Compound, Space group, Functional, Calculated band gap with spin-orbit coupling [eV]
CsRbCd2Sb2, P4mm, HSE, 0.00